First-principles data

GGA-PBEsol run on YH₂S₂Cl (P2₁/m) finished: volume = 17.9 Å³/atom
r2SCAN+D3(BJ)-ATM run on ordered LaZn₀.₅Hg₀.₅HfAs₃ (Pm) finished: volume = 23.1 Å³/atom
r²SCAN run on MgScZr₂N (P4/mmm) finished: density = 4.816 g/cm³, mean distance to the nearest neighbour = 2.437 Å, lattice constant a = 4.521 Å, lattice constant c = 4.482 Å, mean distance from the Zr site to its 2 nearest neighbours = 2.261 Å
BLYP run on MnGaSi (I4/mmm) finished: density of states within about 0.2 eV of the Fermi level = 0.690 states/eV per atom
r²SCAN run on FeRhPt₄ (Amm2) (remark: doubtful) finished: energy of formation = -0.14 eV/atom
PET-OMat-S (machine-learned potential) run on MgIrZn (Imma) (remark: without LO-TO splitting) finished: top optical phonon = 318 cm-1
GGA-PBEsol run on RaSnF₆ (R3̄), under 12 GPa pressure finished: lowest optical phonon at the zone centre (negative if imaginary) = 117.0 cm⁻¹, mean electronic relative permittivity = 2.720, long-wavelength refractive index (mean over directions) = 1.649, birefringence (extraordinary less ordinary index) = 0.033
SOGGA run on NbW₃ (P4/mmm) (remark: without LO-TO splitting) finished: top optical phonon = 262 cm-1
MACE-MPA-0 (machine-learned potential) run on KAlO₂ (Pna2₁) finished: lowest optical phonon at the zone centre (negative if imaginary) = 61.09 cm⁻¹
DFT-LDA run on ordered HgS₀.₅Se₀.₅ (P3m1) (remark: doubtful: it includes the strain energy of another functional's geometry) finished: energy of formation = -0.24 eV/atom
GGA-PBEsol run on HgInGaTe₄ (I4̄) finished: density = 6.523 g/cm³, mean distance to the nearest neighbour = 2.689 Å, lattice constant a = 6.120 Å, lattice constant c = 12.17 Å, mean distance from the Hg site to its 4 nearest neighbours = 2.827 Å
PET-MAD-S 1.6+D3(BJ) (machine-learned potential) run on Cs₂MgBrClI₂ (Immm) finished: lowest optical phonon at the zone centre (negative if imaginary) = 33.18 cm⁻¹
GGA-PBEsol run on Ca₂MgTe₃ (Cmcm) finished: bulk modulus = 33 GPa
PET-OMat-S (machine-learned potential) run on ordered Mg₀.₇₅Hg₀.₂₅S (Cmmm) (remark: without LO-TO splitting) finished: top optical phonon = 302 cm-1
SevenNet-0 (machine-learned potential) run on V5Fe (Cmmm) finished: energy of formation = -0.11 eV/atom
GGA-PBEsol run on MgLi5 (P-62m) finished: density of states within about 0.2 eV of the Fermi level = 0.467 states/eV per atom